Calculated properties

Calculations on BeHg$_3$S$_4$ (No. 121) with HSE06 with spin-orbit coupling yield an E$_{inv}$ (HSE06, negative for inverted bands) of 1.36 eV, a HSE06+SOC band gap of 1.35 eV and a HSE06 topologically non-trivial gap of 0.00 eV.
With HSE06 with spin-orbit coupling, we obtain for BiAsTe$_3$ (No. 11) an E$_{inv}$ (HSE06, negative for inverted bands) of 0.67 eV, a HSE06+SOC band gap of 0.35 eV and a HSE06 topologically non-trivial gap of 0.00 eV.
With HSE06 with spin-orbit coupling, we obtain for Ge$_5$Te$_6$ (No. 166) an E$_{inv}$ (HSE06, negative for inverted bands) of -0.66 eV, a HSE06+SOC band gap of 0.00 eV and a HSE06 topologically non-trivial gap of 0.00 eV.
With HSE06 with spin-orbit coupling, we obtain for half-Heusler PtScSb (No. 216) an E$_{inv}$ (HSE06, negative for inverted bands) of 1.12 eV and a HSE06+SOC band gap of 0.78 eV.